Simulation summary

Within ωB97M-V//ωB97X-D3(BJ), the gas-phase dissociation Se(NEtMe)2⁺ → Se(NEtMe)⁺ + NEtMe (remark: not checked against measurements; the ion is at best metastable) is found to have an E_diss at 0 K of 2.24 eV.
An O atom (bonded to 2 Si at 1.59 to 1.60 Å with an angle of 120°; 3.8 Å from the defect's centre; 4.0 Å into the amorphous Si2N2O from the interface) at an N vacancy (charge +1; 0.7 Å into the amorphous Si2N2O from the interface) in a stack of Si2N2O on Si(001) was studied in r²SCAN ΔSCF on HSE06 geometries (remark: atoms' shifts narrowly missed their lab check; one small model of the interface; atoms move off their sites), where its O 1s BE shift (reference: mean peak position inside the amorphous Si2N2O, defect absent) equals 0.74 eV.
Within r²SCAN on HSE06 geometries, Ga on Al's site next to Mg on Al's site in wurtzite AlN (space group P63mc) (charge 0, spin 1/2, about Cs symmetry) is found to have a total spin-up minus spin-down population of the Al atoms of -0.01 electrons, a total spin-up minus spin-down population of the Ga atoms of -0.01 electrons, a total spin-up minus spin-down population of the Mg atoms of 0.02 electrons and a total spin-up minus spin-down population of the N atoms of 0.99 electrons.
The reaction SiH3* → SiH2* + H* (decomposition of an adsorbed fragment; the group's H moves to a surface Ga atom that is three or more bonds from its site, and its Si atom bonds to a surface N atom that is two bonds from its site) at two bonded surface atoms (Ga-H and N-SiH3) on otherwise uncovered (10-10) surface of GaN (1.32 nm² cell) was studied in ωB97M-V//r²SCAN+rVV10 (remark: r2SCAN+rVV10 missed its lab check on barriers), where its Ea equals 1.42 eV and its reverse activation barrier Ea(rev) equals 0.85 eV.